With r²SCAN, we obtain for MoRh2Pt6 (P-31m) a density of 18.22 g/cm³, an energy above competing phases of 57 meV/atom, a cohesive energy of 5.79 eV/atom and a states at Fermi level of 1.11 per eV per atom.
With r²SCAN+rVV10, we obtain for the (-111) surface of LiAg7Hg3Sn4TcTe8Se8 (P1) (remark: may be polar) a surface energy of 0.3 J/m².
With r²SCAN, we obtain for Au5Cu3Pt6PdRu6 (Cm) a density of 16.32 g/cm³ and a states at Fermi level of 0.68 per eV per atom.
Calculations on Sc6Cu6Be14Zn3 (R-3m) with r²SCAN yield a volume of 12 Å³ per atom.
Calculations on fcc La (Fm-3m) with PBEsol yield a bulk modulus of 27 GPa. In experiments on it, the bulk modulus is 24.8 GPa (fcc).
Calculations on AlLaBr6 (P-1) with HSE06 yield a theoretical band gap of 5.0 eV.
With HSE06, we obtain for tetragonal BaO2 (I4/mmm) a theoretical band gap of 3.8 eV.
With r²SCAN, we obtain for rhombohedral YOF (R-3m) a density of 5.23 g/cm³, an energy above competing phases of -28 meV/atom and a cohesive energy of 6.82 eV/atom. Experiment gives it a density of 5.23 g/cm³ (rhombohedral, powder, X-ray density, X-ray diffraction).